Simulation summary

* zircon (ZrSiO4), N–vacancy defect pair (N_O–V_O), charge +2, spin 1/2, about Cs symmetry, nucleus: Zr with 6 O at 2.01 to 2.22 Å and 1 N at 2.28 Å, 2.28 Å from the atom with the most spin: DD-PBE0 on HSE06 geometries quadrupolar coupling constant of ⁹¹Zr -59.9 MHz, N↑ − N↓ in the atom's Voronoi cell -0.014 electrons
* monoclinic zirconia [P2_1/c], La–H defect pair (La_Zr–H_i), charge -1, spin 1/2, about C1 symmetry, nucleus: Zr with 7 O at 2.14 to 2.23 Å and 1 H at 2.37 Å, with the most spin: HSE06 (remark: not checked against measurements; this charge is never the stable one) quadrupolar coupling constant of ⁹¹Zr -21.3 MHz, quadrupolar asymmetry parameter ηQ 0.39